First-principles data

1. UPb2TeO8 (space group P21/c), (001) surface, 11.9 Å film: r2SCAN+rVV10 electron affinity χ 4.13 eV
2. Ta₃Mo₄, (001)-oriented film, approx. thickness: 11 Å, orientation: {100} (parent cubic basis): MS-PBEl N(E) within ~0.2 eV of E_F 1.508 states/eV per atom